| crystal | space group | system | functional | result |
|---|---|---|---|---|
| Nb2TiC3 | P-3m1 | - | r2SCAN | mean atomic volume 10.9 Å³ per atom |
| LiGeTe2 | R-3m | (21-34)-oriented surface | r2SCAN+rVV10 | work function φ 5.04 eV |
| NbCrLi2O4 | P6_3/mmc | - | r2SCAN | largest atom-resolved magnetic moment 2.38 Bohr magnetons; saturation magnetisation μ_0M_s 0.00 T; FM stabilisation energy against the most favourable competing order -64 meV per magnetic atom |
| ordered BaZr0.5Ti0.5O3 | Fm-3m | - | diffusion Monte Carlo on cohesion (with LDA's fixed nodes) | E_coh (DMC) 6.55 eV/atom |
| AsSe2 | P2_1 | - | r2SCAN+rVV10 | G 11 GPa; Young's modulus (Y) 28 GPa |
| Sc2AsP | R-3m | - | r2SCAN | mean atomic volume 19.6 Å³ per atom |
| In2BeO4 | I4/mmm | ISPIN = 1 | r2SCAN | ΔEf -1.72 eV/atom |
| RhTiS3 | R-3 | - | r2SCAN+rVV10 | largest atom-resolved magnetic moment 0.60 Bohr magnetons; saturation magnetisation μ_0M_s 0.00 T; Fermi-level spin polarization magnitude 0.00 %; FM stabilisation energy against the most favourable competing order -13 meV per magnetic atom |
| MoNi2S5 | P3m1 | - | r2SCAN+rVV10 | mean atomic volume 16.4 Å³ per atom |
| Ti4MoAl | P3m1 | - | PBEsol | bulk modulus K 139 GPa |
| AlFe24Ti6Si17 | Immm | - | r2SCAN | mean atomic volume 10.7 Å³ per atom |
| TiMnTe2 | Pbcn | - | HSE06+D3 | ΔEf -0.87 eV/atom |
| TaRuK2O6 | Cmmm | - | r2SCAN | net magnetization 0.00 μB/atom |
| Au2ZrTiO5 | Cm | - | r2SCAN+U | mean atomic volume 14.1 Å³ per atom |
| RhAs4 | P1 | - | r2SCAN+rVV10 | ΔEf -0.34 eV/atom |
| PtNi2O4 | Pbam | - | r2SCAN+U | bulk modulus K 181 GPa |